First-principles data

With r²SCAN+rVV10, we obtain for the reaction OH* → O* + H* (ligand's decomposition on a metal; following H2O → OH* + H) on bare Co(0001) (0.84 nm² cell) a TS bond length of the O–H bond that is cleaved of 1.35 Å and a lower limit of the transition-state imaginary frequency of 1264 cm^-1.